Calculated properties

MgPb2Se2Te (No. 44) (+0.75% (010) biaxial strain) was studied in GLLB-SC, where its calculated bandgap equals 1.44 eV.